Computed values

The etch step *PtCl2 + *Cl → PtCl3(g) (the Pt is an adatom, and takes Cl from the terrace) on Pt(111) with a terrace Cl density of 0.9 per nm² (1.07 nm² cell) was studied in transition-state theory on RPBE//r²SCAN+rVV10 (remark: not checked against measurements; a higher saddle may lie on the way; its electronic state is in doubt; the products lie above the transition state), where its lg(k/s⁻¹) for passage over the barrier at 25 °C equals 6.0, its lg(k/s⁻¹) for passage over the barrier at 250 °C equals 8.9 and its lg(k/s⁻¹) for passage over the barrier at 600 °C equals 10.4.